Calculated properties

CoPtAl2 (#123) was studied in DFT-PBEsol (remark: doubtful: the cell and its end members may not have kept one structure), where its ΔH_mix relative to CoAl (Pm-3m) and PtAl (Pm-3m) equals 7.258 meV atom⁻¹.